Computed values

formula & space group & theory & remark & computed band-gap energy [eV] \\
\hline
Hg$_{7}$PbSe$_{32}$Zn$_{24}$ & Cm, No. 8 & HSEsol & - & 1.3 \\
RbNdTe4 & P4/nbm & DFT-HSE06 & 4f levels left out & 0.8 \\
Ag$_{2}$KSe$_{4}$Ta & Ama2, No. 40 & DD-RSH-CAM with spin-orbit coupling & - & 3.1 \\
AgInK & Cmcm, No. 63 & DFT-r2SCAN & - & 0.0 \\